Crystal  Case  Method  Remark  ¹⁷O quadrupolar coupling constant C_Q [MHz]  η (EFG)
amorphous InGaZnO4 of low density (5.24 g/cm³)  O atom (bonded to 1 In, 1 Ga and 1 Zn; 3.36 Å from the defect) at interstitial H (charge +1; as a hydroxyl; nearest metals Ga at 2.4 Å, Ga at 2.5 Å, Ga at 2.5 Å, Ga at 2.6 Å and Zn at 2.8 Å)  DFT-r2SCAN  such values missed their lab check; a learned potential made the glass; the sign means little, as η is near 1  4.14  0.94